First-principles data

tungsten (W) (space group Im-3m, No. 229), S at an interstitial site
functional: DFT (PBEsol)
remark: not checked against measurements; may not be converged with the cell's size
ΔEf relative to the most stable S site: 3.48 eV